Relaxed structures from a DFT study of As on Si's site at the Frank partial of vacancy type in Si (Fd-3m)

They can include metastable forms and reference structures, such as a clean host or a free molecule. Learned potentials proposed many of the starting structures, and made any amorphous part.

The defect in the dipole's cell (AsSi615, charge -1), relaxed in r2SCAN:
616
Lattice="21.269 -20.057 -2.2998 19.0102 20.057 1.6686 0 0 15.3992" pbc="T T T"
Si 34.04 -6.039 -0.582
Si 34.053 -3.643 -0.6
Si 29.594 -3.133 -0.598
Si 36.288 -2.784 -0.613
Si 31.866 -7.042 -0.549
Si 23.001 -13.384 -0.358
Si 23.033 -11.032 -0.363
Si 29.717 -10.591 -0.443
Si 25.26 -10.158 -0.391
Si 25.296 -7.799 -0.394
Si 20.739 -7.299 -0.357
Si 27.484 -6.79 -0.43
Si 20.73 -4.993 -0.354
Si 27.524 -4.412 -0.42
Si 22.931 -4.217 -0.364
Si 18.588 -1.137 -0.371
Si 18.446 -17.277 -0.331
Si 20.718 -16.524 -0.34
Si 20.746 -14.174 -0.337
Si 16.189 -13.324 -0.297
Si 16.202 -10.962 -0.291
Si 18.484 -10.342 -0.327
Si 18.499 -8.024 -0.335
Si 14.018 -6.886 -0.292
Si 14.034 -4.551 -0.329
Si 16.339 -4.172 -0.345
Si 22.738 -1.94 -0.302
Si 11.761 -9.723 -0.194
Si 11.729 -7.334 -0.163
Si 24.842 -1.107 -0.246
Si 24.729 1.155 -0.171
Si 7.362 -6.059 -0.082
Si 26.973 1.45 -0.096
Si 7.395 -3.64 -0.04
Si 9.663 -2.889 -0.047
Si 2.826 -0.382 0.048
Si 7.313 0.438 0.133
Si 9.547 -0.349 0.243
Si 30.752 0.358 1.136
Si 32.986 -0.421 1.227
Si 30.744 -3.878 1.334
Si 32.923 -2.853 1.325
Si 13.174 -1.37 1.277
Si 39.711 -0.378 1.313
Si 37.465 0.396 1.293
Si 30.72 -6.307 1.376
Si 15.452 -1.138 1.433
Si 30.633 2.897 1.389
Si 32.896 3.654 1.373
Si 32.926 6.071 1.411
Si 26.371 -13.256 1.54
Si 26.402 -10.881 1.527
Si 28.578 -9.876 1.487
Si 28.622 -7.487 1.481
Si 24.132 -7.132 1.539
Si 26.33 -3.853 1.528
Si 15.42 1.128 1.529
Si 28.556 7.344 1.488
Si 28.523 9.733 1.518
Si 21.867 -17.287 1.582
Si 24.123 -16.49 1.573
Si 17.325 -14.125 1.619
Si 24.146 -14.127 1.564
Si 19.602 -13.422 1.593
Si 19.629 -11.083 1.593
Si 21.883 -10.314 1.566
Si 15.11 -10.1 1.641
Si 21.904 -7.98 1.563
Si 15.107 -7.755 1.628
Si 17.397 -7.245 1.593
Si 17.417 -4.946 1.581
Si 24.132 -4.8 1.553
Si 19.635 -4.228 1.574
Si 12.965 -3.659 1.595
Si 19.601 -1.922 1.563
Si 21.743 -1.148 1.622
Si 17.527 1.95 1.6
Si 26.246 4.57 1.638
Si 26.265 6.903 1.607
Si 21.801 10.356 1.648
Si 24.083 10.975 1.613
Si 24.098 13.337 1.625
Si 12.836 -10.655 1.713
Si 25.985 -1.575 1.708
Si 21.668 1.152 1.669
Si 17.352 4.23 1.676
Si 23.941 4.187 1.651
Si 12.768 4.428 1.739
Si 19.553 5.006 1.664
Si 19.544 7.312 1.673
Si 14.988 7.814 1.714
Si 21.784 8.037 1.651
Si 15.022 10.174 1.717
Si 17.251 11.046 1.686
Si 17.283 13.398 1.686
Si 19.539 14.187 1.664
Si 19.569 16.537 1.673
Si 21.842 17.29 1.664
Si 8.416 -7.004 1.826
Si 10.659 -6.375 1.787
Si 10.661 -3.955 1.837
Si 23.805 1.918 1.764
Si 12.797 6.806 1.755
Si 10.566 10.611 1.773
Si 3.981 -3.555 1.913
Si 6.251 -2.806 1.902
As 27.697 0.131 1.901
Si 3.998 2.799 1.948
Si 10.691 3.15 1.935
Si 6.231 3.661 1.938
Si 6.243 6.056 1.913
Si 8.417 7.061 1.879
Si 6.198 -0.392 2.032
Si 3.963 0.405 1.984
Si 10.564 0.681 2.223
Si 29.804 -0.685 3.042
Si 12.6 -0.121 3.144
Si 34.058 -3.642 3.247
Si 36.291 -2.782 3.236
Si 36.337 -0.389 3.214
Si 34.103 0.405 3.171
Si 31.863 -7.04 3.299
Si 34.041 -6.035 3.268
Si 29.622 -3.131 3.263
Si 34.04 2.818 3.282
Si 36.309 3.568 3.271
Si 29.634 3.965 3.345
Si 29.718 -10.592 3.405
Si 27.487 -6.787 3.416
Si 27.528 -4.408 3.431
Si 16.447 -1.902 3.379
Si 14.213 1.584 3.45
Si 29.623 6.387 3.389
Si 31.869 7.014 3.352
Si 18.449 -17.275 3.521
Si 20.719 -16.523 3.51
Si 20.748 -14.173 3.514
Si 23.002 -13.383 3.492
Si 23.034 -11.031 3.486
Si 18.484 -10.342 3.523
Si 25.262 -10.157 3.456
Si 18.5 -8.024 3.515
Si 25.299 -7.797 3.456
Si 20.74 -7.299 3.493
Si 20.731 -4.992 3.496
Si 14.034 -4.552 3.521
Si 16.339 -4.172 3.506
Si 22.933 -4.216 3.488
Si 18.589 -1.137 3.48
Si 18.528 1.163 3.53
Si 27.329 3.656 3.544
Si 25.176 7.768 3.538
Si 25.174 10.112 3.53
Si 27.448 10.664 3.462
Si 16.19 -13.324 3.552
Si 16.203 -10.962 3.558
Si 14.018 -6.886 3.558
Si 22.74 -1.938 3.554
Si 20.668 1.936 3.59
Si 13.967 3.871 3.638
Si 20.647 4.242 3.585
Si 16.156 4.823 3.612
Si 22.866 4.959 3.578
Si 16.154 7.151 3.63
Si 22.887 7.257 3.572
Si 18.382 7.996 3.603
Si 18.402 10.329 3.606
Si 13.88 10.895 3.647
Si 20.657 11.097 3.579
Si 13.91 13.272 3.64
Si 20.685 13.436 3.584
Si 16.138 14.142 3.615
Si 22.963 14.138 3.559
Si 16.163 16.505 3.61
Si 18.42 17.302 3.601
Si 11.761 -9.723 3.655
Si 11.729 -7.334 3.687
Si 24.843 -1.113 3.653
Si 24.822 1.151 3.694
Si 11.661 7.502 3.693
Si 11.701 9.892 3.69
Si 7.362 -6.058 3.767
Si 7.394 -3.639 3.81
Si 9.662 -2.889 3.804
Si 9.557 6.327 3.803
Si 2.824 -0.383 3.897
Si 0.58 0.393 3.877
Si 27.098 1.362 3.85
Si 7.366 2.875 3.866
Si 9.543 3.896 3.852
Si 7.312 0.438 3.981
Si 9.546 -0.349 4.091
Si 30.786 0.362 4.993
Si 13.173 -1.37 5.127
Si 33.009 -0.42 5.083
Si 37.475 0.398 5.148
Si 30.725 -6.311 5.229
Si 30.755 -3.885 5.185
Si 32.926 -2.855 5.17
Si 39.717 -0.378 5.165
Si 30.636 2.897 5.229
Si 32.9 3.652 5.225
Si 28.578 -9.873 5.334
Si 28.621 -7.485 5.33
Si 15.451 -1.138 5.283
Si 32.927 6.07 5.261
Si 28.557 7.343 5.338
Si 21.868 -17.288 5.433
Si 24.124 -16.49 5.424
Si 24.146 -14.127 5.414
Si 19.602 -13.422 5.444
Si 26.372 -13.256 5.389
Si 19.629 -11.083 5.443
Si 26.402 -10.879 5.376
Si 21.883 -10.315 5.416
Si 21.903 -7.982 5.414
Si 17.398 -7.244 5.443
Si 24.131 -7.138 5.388
Si 17.418 -4.946 5.431
Si 24.13 -4.81 5.402
Si 19.637 -4.228 5.424
Si 26.321 -3.862 5.377
Si 12.965 -3.659 5.444
Si 19.599 -1.922 5.415
Si 15.419 1.128 5.38
Si 26.27 6.886 5.449
Si 28.524 9.732 5.369
Si 17.325 -14.124 5.47
Si 15.111 -10.099 5.491
Si 15.108 -7.755 5.478
Si 21.741 -1.151 5.477
Si 21.696 1.15 5.515
Si 17.526 1.95 5.451
Si 17.352 4.23 5.526
Si 23.948 4.182 5.5
Si 26.256 4.546 5.477
Si 19.553 5.006 5.514
Si 19.545 7.313 5.523
Si 21.785 8.036 5.5
Si 21.801 10.355 5.498
Si 17.25 11.046 5.536
Si 24.083 10.975 5.463
Si 24.098 13.337 5.475
Si 17.283 13.398 5.535
Si 19.539 14.187 5.514
Si 19.569 16.538 5.523
Si 21.842 17.29 5.513
Si 12.838 -10.653 5.563
Si 10.659 -6.375 5.636
Si 26.077 -1.575 5.563
Si 23.842 1.912 5.613
Si 12.767 4.427 5.588
Si 12.797 6.806 5.604
Si 14.986 7.813 5.562
Si 15.021 10.173 5.566
Si 10.562 10.611 5.62
Si 8.415 -7.005 5.675
Si 10.661 -3.956 5.686
Si 8.417 7.06 5.729
Si 3.981 -3.554 5.762
Si 6.251 -2.804 5.752
Si 27.715 0.11 5.818
Si 3.962 0.405 5.834
Si 3.998 2.798 5.798
Si 10.687 3.147 5.783
Si 6.23 3.66 5.788
Si 6.241 6.053 5.761
Si 6.198 -0.391 5.882
Si 10.56 0.68 6.072
Si 29.726 -0.678 6.828
Si 12.596 -0.122 6.993
Si 34.121 0.411 7.024
Si 34.043 -6.041 7.117
Si 34.059 -3.645 7.096
Si 29.598 -3.149 7.099
Si 36.294 -2.784 7.088
Si 36.346 -0.392 7.066
Si 34.043 2.822 7.136
Si 36.31 3.57 7.121
Si 31.869 -7.046 7.151
Si 16.447 -1.901 7.229
Si 29.631 3.967 7.191
Si 29.628 6.386 7.239
Si 31.871 7.016 7.201
Si 23.002 -13.385 7.342
Si 23.033 -11.033 7.336
Si 29.717 -10.59 7.253
Si 25.26 -10.16 7.307
Si 25.296 -7.801 7.306
Si 20.74 -7.299 7.343
Si 27.484 -6.794 7.267
Si 20.732 -4.992 7.346
Si 27.52 -4.418 7.28
Si 22.934 -4.216 7.337
Si 18.588 -1.137 7.331
Si 14.207 1.585 7.297
Si 27.448 10.664 7.311
Si 18.448 -17.277 7.371
Si 20.719 -16.524 7.361
Si 20.747 -14.174 7.364
Si 16.189 -13.324 7.402
Si 16.202 -10.962 7.409
Si 18.484 -10.342 7.373
Si 18.5 -8.023 7.365
Si 14.018 -6.886 7.408
Si 14.034 -4.551 7.371
Si 16.34 -4.171 7.355
Si 22.755 -1.936 7.402
Si 18.538 1.164 7.375
Si 20.682 1.934 7.432
Si 27.324 3.669 7.407
Si 20.65 4.24 7.433
Si 22.869 4.957 7.426
Si 22.889 7.255 7.42
Si 25.18 7.759 7.382
Si 25.176 10.106 7.376
Si 20.657 11.098 7.428
Si 20.685 13.437 7.433
Si 22.962 14.14 7.408
Si 11.761 -9.721 7.505
Si 11.729 -7.333 7.537
Si 24.865 -1.117 7.479
Si 13.966 3.872 7.487
Si 16.156 4.824 7.46
Si 16.153 7.152 7.479
Si 11.661 7.502 7.541
Si 18.381 7.998 7.452
Si 11.701 9.892 7.537
Si 18.402 10.33 7.455
Si 13.88 10.894 7.497
Si 13.911 13.271 7.488
Si 16.139 14.141 7.464
Si 16.164 16.504 7.46
Si 18.421 17.301 7.452
Si 7.362 -6.059 7.617
Si 24.842 1.149 7.553
Si 7.394 -3.64 7.659
Si 9.662 -2.89 7.653
Si 2.827 -0.382 7.75
Si 0.582 0.392 7.729
Si 27.122 1.376 7.686
Si 7.365 2.874 7.715
Si 9.544 3.896 7.702
Si 9.558 6.327 7.652
Si 7.311 0.438 7.832
Si 9.545 -0.35 7.941
Si 30.748 0.364 8.8
Si 32.985 -0.422 8.911
Si 30.744 -3.885 9.032
Si 32.924 -2.858 9.018
Si 13.172 -1.37 8.976
Si 39.718 -0.379 9.019
Si 37.475 0.396 9
Si 30.728 -6.312 9.077
Si 15.449 -1.138 9.132
Si 30.626 2.901 9.078
Si 32.894 3.654 9.073
Si 32.924 6.072 9.112
Si 26.373 -13.254 9.239
Si 26.403 -10.878 9.226
Si 28.581 -9.874 9.186
Si 28.622 -7.484 9.181
Si 24.13 -7.136 9.238
Si 26.32 -3.857 9.227
Si 15.416 1.128 9.223
Si 28.557 7.345 9.187
Si 28.524 9.733 9.219
Si 21.869 -17.287 9.282
Si 24.125 -16.489 9.274
Si 17.323 -14.126 9.319
Si 24.147 -14.126 9.264
Si 19.6 -13.423 9.293
Si 19.628 -11.084 9.293
Si 21.882 -10.315 9.266
Si 15.11 -10.099 9.341
Si 21.903 -7.983 9.263
Si 15.107 -7.754 9.327
Si 17.397 -7.244 9.292
Si 17.418 -4.946 9.281
Si 24.13 -4.808 9.252
Si 19.636 -4.228 9.274
Si 12.964 -3.659 9.294
Si 19.604 -1.922 9.263
Si 21.747 -1.151 9.321
Si 17.521 1.951 9.29
Si 26.253 4.561 9.333
Si 26.268 6.896 9.304
Si 21.784 8.038 9.347
Si 21.801 10.356 9.346
Si 24.084 10.976 9.308
Si 24.097 13.338 9.322
Si 12.837 -10.652 9.413
Si 26.073 -1.57 9.407
Si 21.695 1.15 9.364
Si 17.352 4.231 9.373
Si 23.947 4.182 9.351
Si 12.767 4.429 9.437
Si 19.553 5.007 9.361
Si 19.544 7.314 9.37
Si 14.987 7.814 9.413
Si 15.021 10.174 9.416
Si 17.25 11.046 9.386
Si 17.283 13.398 9.385
Si 19.539 14.187 9.364
Si 19.57 16.537 9.373
Si 21.842 17.291 9.364
Si 8.416 -7.004 9.526
Si 10.659 -6.374 9.487
Si 10.661 -3.955 9.536
Si 23.84 1.911 9.459
Si 12.797 6.807 9.453
Si 10.568 10.609 9.47
Si 3.982 -3.555 9.613
Si 6.251 -2.806 9.601
Si 3.998 2.799 9.648
Si 10.69 3.15 9.633
Si 6.232 3.662 9.637
Si 6.243 6.056 9.611
Si 8.418 7.062 9.578
Si 6.199 -0.392 9.733
Si 27.692 0.136 9.691
Si 3.964 0.405 9.686
Si 10.563 0.681 9.921
Si 29.717 -0.663 10.664
Si 12.599 -0.121 10.843
Si 34.055 -3.644 10.946
Si 29.599 -3.13 10.948
Si 36.289 -2.784 10.935
Si 36.326 -0.39 10.91
Si 34.088 0.404 10.864
Si 31.865 -7.044 11.001
Si 34.042 -6.038 10.968
Si 34.036 2.817 10.981
Si 36.306 3.567 10.97
Si 29.626 3.969 11.041
Si 29.717 -10.592 11.106
Si 27.488 -6.788 11.118
Si 27.518 -4.409 11.13
Si 16.445 -1.902 11.076
Si 14.212 1.585 11.147
Si 29.625 6.388 11.089
Si 31.868 7.018 11.051
Si 18.446 -17.276 11.219
Si 20.718 -16.523 11.209
Si 20.747 -14.172 11.213
Si 23.002 -13.383 11.192
Si 23.034 -11.03 11.186
Si 18.483 -10.343 11.223
Si 25.263 -10.156 11.157
Si 18.499 -8.024 11.214
Si 25.298 -7.796 11.156
Si 20.739 -7.299 11.193
Si 20.73 -4.992 11.196
Si 14.034 -4.552 11.221
Si 16.339 -4.172 11.205
Si 22.932 -4.216 11.186
Si 18.587 -1.137 11.176
Si 18.52 1.163 11.216
Si 25.173 7.775 11.229
Si 25.173 10.117 11.225
Si 27.448 10.665 11.161
Si 16.187 -13.326 11.252
Si 16.201 -10.963 11.258
Si 14.018 -6.886 11.258
Si 22.752 -1.937 11.251
Si 24.859 -1.115 11.324
Si 20.657 1.937 11.266
Si 27.321 3.673 11.261
Si 13.967 3.872 11.337
Si 20.646 4.243 11.281
Si 16.156 4.824 11.31
Si 22.865 4.962 11.272
Si 16.154 7.151 11.328
Si 22.885 7.26 11.268
Si 18.382 7.997 11.301
Si 18.402 10.329 11.305
Si 13.881 10.894 11.348
Si 20.657 11.097 11.278
Si 13.912 13.271 11.34
Si 20.685 13.436 11.283
Si 16.14 14.141 11.315
Si 22.963 14.138 11.257
Si 16.165 16.504 11.311
Si 18.422 17.301 11.303
Si 11.761 -9.721 11.355
Si 11.729 -7.333 11.387
Si 24.829 1.151 11.408
Si 11.662 7.501 11.393
Si 11.702 9.891 11.39
Si 7.362 -6.058 11.467
Si 7.394 -3.639 11.509
Si 9.663 -2.888 11.504
Si 9.558 6.328 11.502
Si 2.828 -0.383 11.6
Si 0.584 0.393 11.58
Si 27.106 1.384 11.564
Si 7.367 2.876 11.566
Si 9.545 3.897 11.552
Si 7.314 0.438 11.682
Si 9.548 -0.349 11.792
Si 30.725 0.357 12.661
Si 13.174 -1.369 12.826
Si 32.966 -0.422 12.765
Si 37.465 0.397 12.844
Si 30.727 -6.306 12.928
Si 30.741 -3.877 12.88
Si 32.919 -2.859 12.869
Si 39.71 -0.379 12.863
Si 30.621 2.896 12.926
Si 32.89 3.651 12.922
Si 28.581 -9.872 13.037
Si 28.622 -7.482 13.032
Si 15.452 -1.137 12.982
Si 32.922 6.069 12.96
Si 28.555 7.343 13.039
Si 21.867 -17.287 13.131
Si 24.124 -16.489 13.123
Si 24.146 -14.126 13.113
Si 19.6 -13.423 13.143
Si 26.373 -13.254 13.089
Si 19.628 -11.084 13.142
Si 26.403 -10.877 13.078
Si 21.883 -10.315 13.116
Si 21.902 -7.982 13.113
Si 17.396 -7.246 13.142
Si 24.13 -7.136 13.088
Si 17.416 -4.947 13.13
Si 24.128 -4.808 13.101
Si 19.634 -4.229 13.123
Si 26.318 -3.856 13.08
Si 12.965 -3.658 13.144
Si 19.597 -1.923 13.11
Si 15.42 1.129 13.076
Si 17.526 1.95 13.144
Si 26.26 6.912 13.148
Si 28.524 9.732 13.07
Si 17.323 -14.125 13.168
Si 15.109 -10.101 13.191
Si 15.106 -7.756 13.177
Si 21.737 -1.15 13.166
Si 21.651 1.15 13.2
Si 17.351 4.23 13.224
Si 23.94 4.192 13.199
Si 26.245 4.582 13.172
Si 19.552 5.006 13.211
Si 19.544 7.313 13.221
Si 21.784 8.037 13.198
Si 21.801 10.356 13.197
Si 17.251 11.045 13.236
Si 24.083 10.976 13.161
Si 24.098 13.338 13.174
Si 17.284 13.397 13.236
Si 19.54 14.186 13.214
Si 19.57 16.537 13.224
Si 21.843 17.289 13.214
Si 12.835 -10.655 13.262
Si 10.659 -6.375 13.336
Si 26.074 -1.567 13.25
Si 23.781 1.925 13.279
Si 12.769 4.427 13.288
Si 12.798 6.805 13.304
Si 14.987 7.812 13.263
Si 15.021 10.172 13.267
Si 10.563 10.607 13.322
Si 8.416 -7.004 13.375
Si 10.662 -3.956 13.386
Si 8.418 7.06 13.429
Si 3.982 -3.554 13.463
Si 6.251 -2.804 13.452
Si 27.689 0.138 13.545
Si 3.965 0.405 13.535
Si 3.999 2.799 13.499
Si 10.688 3.148 13.483
Si 6.231 3.661 13.488
Si 6.242 6.054 13.462
Si 6.201 -0.391 13.583
Si 10.563 0.681 13.773
Si 29.704 -0.654 14.552
Si 12.6 -0.12 14.694
Si 34.086 0.408 14.714
Si 36.323 -0.39 14.758
Si 34.036 2.822 14.83
Si 36.306 3.569 14.819
Si 16.447 -1.902 14.928
Si 29.627 3.956 14.897
Si 29.624 6.379 14.94
Si 31.868 7.013 14.901
Si 14.214 1.585 14.999
Si 27.447 10.665 15.011
Si 18.526 1.164 15.075
Si 20.666 1.936 15.13
Si 27.31 3.717 15.1
Si 20.645 4.242 15.133
Si 22.863 4.962 15.126
Si 22.885 7.26 15.12
Si 25.175 7.77 15.085
Si 25.173 10.113 15.078
Si 20.657 11.097 15.128
Si 20.686 13.436 15.134
Si 22.963 14.139 15.108
Si 13.967 3.871 15.188
Si 16.157 4.823 15.16
Si 16.154 7.151 15.179
Si 11.662 7.501 15.242
Si 18.382 7.996 15.152
Si 11.701 9.891 15.24
Si 18.402 10.329 15.155
Si 13.881 10.895 15.198
Si 13.911 13.271 15.189
Si 16.139 14.141 15.164
Si 16.162 16.504 15.16
Si 18.42 17.301 15.151
Si 0.58 0.393 15.426
Si 7.366 2.874 15.415
Si 9.545 3.896 15.402
Si 9.559 6.327 15.353
